Computed values

DyOF (R-3m) | DFT-LDA | density of electronic states g(E) within roughly 0.2 eV on either side of the Fermi level 3.768 states/eV per atom | spin polarization near the Fermi level -100 % | maximum local spin moment 4.883 Bohr magnetons